Simulation summary

Ag (10-11) surface (space group R-3m), d_slab = 4.9 Å; SCC-DFTB (tight binding); E_surf: 1.04 J/m²; vs measured: Ag (Fm-3m): mean surface energy 1.12 J/m² (solid at melting point)